Computed values

Task: estimate the r2SCAN result for the (0001) surface plane of hexagonal dihafnium sulfide (Hf<sub>2</sub>S) (space group P6<sub>3</sub>/mmc) (half a layer of S termination above Hf).
Answer: outer atoms move out from slab middle (S) -0.16 Å

Q: What does r2SCAN give for the (001) surface plane of monoclinic Y<sub>4</sub>Al<sub>2</sub>O<sub>9</sub> (O termination above O and Y)?
A: The outer atoms move out from slab middle (O) is -0.09 Å.

Q: What does r2SCAN+U give for the (100) surface plane of LuVO<sub>3</sub> perovskite (2 O termination above Lu)?
A: The outer atoms move out from slab middle (O) is -0.20 Å.

Q: What does r2SCAN give for the (230) surface plane of orthorhombic Mg<sub>2</sub>GaPN<sub>4</sub> (space group Pmn2<sub>1</sub>) (MgGa (out of Mg<sub>4</sub>Ga<sub>2</sub>P<sub>2</sub>N<sub>4</sub>) termination above N, N, Mg<sub>3</sub>GaP<sub>2</sub>N<sub>4</sub> (out of Mg<sub>4</sub>Ga<sub>2</sub>P<sub>2</sub>N<sub>4</sub>) and N)?
A: The outer atoms move out from slab middle (Ga) is -0.32 Å and the outer atoms move out from slab middle (Mg) is -0.06 Å.

Q: What does r2SCAN give for the (10-12) surface plane of trigonal BaTiV<sub>2</sub>O<sub>8</sub> (barium titanium vanadium oxide) (space group P-3m1) (O termination above O)?
A: The outer atoms move out from slab middle (O) is -0.42 Å.

Task: estimate the r2SCAN result for the (100) surface plane of tetragonal SrMgSbF (space group P4/nmm) (SrMgSbF termination above SrMgSbF).
Answer: outer atoms move out from slab middle (Sr) -0.37 Å, outer atoms move out from slab middle (Mg) 0.06 Å, outer atoms move out from slab middle (Sb) 0.12 Å and outer atoms move out from slab middle (F) -0.42 Å

Q: What does r2SCAN give for the (010) surface plane of monoclinic Zn<sub>2</sub>TeS (space group Cm) (Zn<sub>2</sub>TeS termination above Zn<sub>2</sub>TeS)?
A: The outer atoms move out from slab middle (S) is -0.07 Å and the outer atoms move out from slab middle (Te) is 0.32 Å.

Q: What does r2SCAN give for the (100) surface of La5Ir4Sn10 (space group P4/mbm) (ending in half a plane of LaSn2 over Ir, Sn, La, Sn, Sn, La, Sn, Ir, Ir, Sn, La, Sn, Sn, La, Sn, Ir, LaSn2 and Ir)?
A: The outer atoms move out from slab middle (Sn) is 0.06 Å and the outer atoms move out from slab middle (La) is -0.26 Å.

Task: estimate the r2SCAN result for the (110) surface of FeCo3 (space group Fm-3m) (ending in FeCo3 over FeCo3).
Answer: outer atoms move out from slab middle (Fe) 0.04 Å and outer atoms move out from slab middle (Co) -0.05 Å

Q: What does r2SCAN give for the (110) surface plane of orthorhombic Bi<sub>2</sub>MoO<sub>6</sub> (O termination above BiO<sub>2</sub>)?
A: The outer atoms move out from slab middle (O) is -0.09 Å.

Q: What does r2SCAN+rVV10 give for the (100) surface of Cs2NaYCl6 (space group Fm-3m) (ending in half a plane of Cs2Cl2 over NaYCl4)?
A: The outer atoms move out from slab middle (Cl) is 0.09 Å and the outer atoms move out from slab middle (Cs) is -0.35 Å.

Task: estimate the r2SCAN result for the (201) surface plane of tetragonal dimagnesium cobalt pentahydride (2 H (out of CoH<sub>4</sub>) termination above half a layer of Mg, CoH<sub>2</sub> (out of CoH<sub>4</sub>) and Mg<sub>2</sub>H<sub>2</sub>).
Answer: outer atoms move out from slab middle (H) 0.01 Å

Task: estimate the r2SCAN result for the (101) surface plane of tetragonal BaHfN<sub>2</sub> (barium hafnium nitride) (space group P4/nmm) (Ba termination above N).
Answer: outer atoms move out from slab middle (Ba) -0.21 Å

Q: What does r2SCAN give for the (112) surface of AgBiF4 (space group I41/amd) (ending in F over F and AgBi)?
A: The outer atoms move out from slab middle (F) is -0.13 Å.

Task: estimate the r2SCAN result for the (110) surface of Y2AgSe (space group Cmcm) (ending in Ag over Y).
Answer: outer atoms move out from slab middle (Ag) -0.12 Å

Q: What does r2SCAN+U give for the (010) surface plane of orthorhombic nickel(II) chromate (NiCrO<sub>4</sub>) (space group Cmcm) (2 O termination above Cr)?
A: The outer atoms move out from slab middle (O) is -0.02 Å.

Q: What does r2SCAN give for the (10-14) surface plane of α-NaFeO2-type SrHfN<sub>2</sub> (N termination above SrHf)?
A: The outer atoms move out from slab middle (N) is -0.15 Å.

Q: What does r2SCAN give for the (11-2) surface of LaSbO4 (space group P21/c) (ending in half a plane of O over O, 2 O, half a plane of O and Sb2O)?
A: The outer atoms move out from slab middle (O) is -1.77 Å.

Task: estimate the r2SCAN result for the (001) surface plane of tetragonal SrCr<sub>2</sub>As<sub>2</sub> (strontium chromium arsenide) (space group I4/mmm) (half a layer of Sr termination above As).
Answer: outer atoms move out from slab middle (Sr) -0.50 Å

Q: What does r2SCAN give for the (21-34) surface plane of rhombohedral Tm<sub>6</sub>ReO<sub>12</sub> (thulium rhenium oxide) (space group R-3) (O (out of Tm<sub>6</sub>ReO<sub>12</sub>) termination above Tm<sub>6</sub>ReO<sub>11</sub> (out of Tm<sub>6</sub>ReO<sub>12</sub>) and Tm<sub>6</sub>ReO<sub>12</sub>)?
A: The outer atoms move out from slab middle (O) is -0.06 Å.

Task: estimate the r2SCAN result for the (001) surface plane of stannite copper cadmium tin selenide (space group I-42m) (half a layer of Cu termination above 2 Se).
Answer: outer atoms move out from slab middle (Cu) -1.20 Å

Task: estimate the r2SCAN result for the (201) surface plane of tetragonal Nb<sub>3</sub>Si<sub>2</sub> (niobium silicide) (space group P4/mbm) (Si termination above Nb).
Answer: outer atoms move out from slab middle (Si) 0.07 Å

Q: What does r2SCAN give for the (010) surface plane of monoclinic Sc<sub>2</sub>NiSi<sub>2</sub> (scandium nickel silicide) (space group C2/m) (Sc<sub>2</sub>NiSi<sub>2</sub> termination above Sc<sub>2</sub>NiSi<sub>2</sub>)?
A: The outer atoms move out from slab middle (Sc) is -0.07 Å and the outer atoms move out from slab middle (Ni) is -0.18 Å.

Task: estimate the r2SCAN+rVV10 result for the (10-1) surface of HfTe3 (space group P21/m) (ending in Te over 2 Te).
Answer: outer atoms move out from slab middle (Te) -0.03 Å

Q: What does r2SCAN give for the (11-20) surface plane of trigonal KCdZn<sub>2</sub>(BO<sub>3</sub>)<sub>2</sub>F (space group P-31c) (O termination above O)?
A: The outer atoms move out from slab middle (O) is -0.78 Å.

Q: What does r2SCAN+U give for the (010) surface of Ca2CrNbO6 (space group P21/c) (ending in 2 O over Ca)?
A: The outer atoms move out from slab middle (O) is -0.21 Å.

Task: estimate the r2SCAN result for the (100) surface of MgZn2F6 (space group P42/mnm) (ending in 3 F over MgZn2).
Answer: outer atoms move out from slab middle (F) 0.07 Å

Task: estimate the r2SCAN result for the (100) surface plane of orthorhombic zinc metasilicate (ZnSiO<sub>3</sub>) (space group Ibam) (O termination above Si and 2 O).
Answer: outer atoms move out from slab middle (O) -0.05 Å

Task: estimate the r2SCAN result for the (031) surface plane of orthorhombic thallic fluoride (TlF<sub>3</sub>) (space group Pnma) (Tl termination above 2 F).
Answer: outer atoms move out from slab middle (Tl) -0.37 Å

Q: What does r2SCAN give for the (110) surface plane of cubic PaPt<sub>5</sub> intermetallic (space group F-43m) (half a layer of Pt termination above PaPt<sub>3</sub>)?
A: The outer atoms move out from slab middle (Pt) is -0.35 Å.

Q: What does r2SCAN give for the (001) surface plane of tetragonal Ba<sub>2</sub>Ag<sub>2</sub>NiO<sub>2</sub>Se<sub>2</sub> (space group I4/mmm) (half a layer of Ag termination above Se)?
A: The outer atoms move out from slab middle (Ag) is -0.62 Å.

Task: estimate the r2SCAN result for the (10-11) surface plane of rhombohedral In<sub>6</sub>WO<sub>12</sub> (indium tungsten oxide) (space group R-3) (InO<sub>2</sub> termination above In).
Answer: outer atoms move out from slab middle (In) -0.22 Å